Calculated properties

With r2SCAN, we obtain for Bi_Ba in Ba2LaTaO6 in R-3 (1 in 6) a total magnetic moment per cell of 1 Bohr magnetons and a largest atomic spin magnetic moment of 0.255 Bohr magnetons. Calculations on Hf_V in NaAgV2O4F4 in P2/c (1 in 8) with PBEsol yield a total magnetic moment per cell of 1 Bohr magnetons and a largest atomic spin magnetic moment of 0.221 Bohr magnetons.